DFT results

BiCa₃BrCl₂ (space group P4/mmm) was studied in DFT-HSE06, where its lowest optical-branch frequency at the BZ center (negative for an imaginary mode) equals -50.82 1/cm.